Q: What does PET-MAD-S 1.6 (machine-learned potential) give for GeO8Si3 in C2/m (+0.75% equibiaxial strain in (010))?
A: The cell volume per atom is 8.2 A^3/atom.

Task: estimate the DFT (PBE) result for BaCaO6Ti2 in P4mm (uniaxial [110] strain of +1%) (remark: doubtful).
Answer: hole effective mass (harmonic mean over directions) 1.661 m_0

Task: estimate the PET-OMAD-S (machine-learned potential) result for N2NbZr in I4_1/amd (+2% equibiaxial strain in (001)).
Answer: cell volume per atom 11.5 A^3/atom

Task: estimate the DFT (PBEsol) result for a sheet of GeBi2S2Te2.
Answer: a-axis length 4.083 angstrom, nearest-neighbor distance averaged over all atoms 2.828 angstrom, height difference Δz between the highest and lowest atoms 10.69 angstrom, minimum first-shell coordination distance d_min of S 2.546 angstrom and largest S–ligand distance in the first coordination shell 2.729 angstrom

Q: What does DFT (PBEsol) give for Sc3CoC4 in Immm (+1.5% biaxial strain in the (001) plane)?
A: The density of states N(E) averaged over approximately EF ± 0.2 eV is 0.399 states/eV per atom, the strain energy Es is 6.081 meV/atom and the average in-plane stress (σxx + σyy)/2 (tensile > 0) is 5.969 GPa.

Task: estimate the DFT (PBEsol) result for B2 GaNi in Pm-3m (-3% equibiaxial strain in (110)).
Answer: crystal density 9.292 g/cc, nearest-neighbor distance averaged over all atoms 2.414 angstrom, minimum first-shell coordination distance d_min of Ni 2.414 angstrom, largest Ni–ligand distance in the first coordination shell 2.511 angstrom and lattice strain perpendicular to the (110) planes 2.838 %

Q: What does PBE+D3(BJ) give for CaI6Pb2 in P3m1 (+1.5% biaxial (0001) strain at constant perpendicular cell length)?
A: The calculated smallest valence-to-conduction band gap at the same k-point is 2.334 eV.

Task: estimate the DFT (PBEsol) result for Ta3Nb3C2N4 in Cm.
Answer: density of states N(E) averaged over approximately EF ± 0.4 eV 0.335 states/eV per atom

Task: estimate the DFT (PBEsol) result for AlC2Nb3 in P6_3/mmc (-1.5% axial strain along [0001] at fixed cross-section).
Answer: density of states N(E) averaged over approximately EF ± 0.4 eV 0.294 states/eV per atom, strain energy Es 3.345 meV/atom and σ (uniaxial, tension positive) -5.487 GPa

Q: What does rev-vdW-DF2 give for Al4LaY in F-43m?
A: The density of states N(E) averaged over approximately EF ± 0.2 eV is 0.660 states/eV per atom.

Q: What does DFT-LDA give for GeO2Pb in Cm (remark: doubtful: it includes the strain energy of another functional's geometry)?
A: The ΔEf is -1.14 eV/atom.

Q: What does DFT (PBE) give for HfNi9V2 in R-3m?
A: The cell volume per atom is 11.8 A^3/atom.

Q: What does DFT (PBEsol) give for Ge2O8SnTi in Cmmm?
A: The ΔEf is -2.08 eV/atom.

Q: What does MACE-MPA-0 (machine-learned potential) give for GaIn2P3 in Cm?
A: The B0 is 71 GPa.

Q: What does DFT (PBE) give for BeC2Co5Mn2 in P4/mbm?
A: The cell volume per atom is 9.5 A^3/atom.

Q: What does HSE06@PBE give for a nanosheet of MoSeTe (uniaxial strain εyy = -1.2%, y in-plane and ⊥ shortest lattice vector)?
A: The calculated smallest valence-to-conduction band gap at the same k-point is 1.646 eV.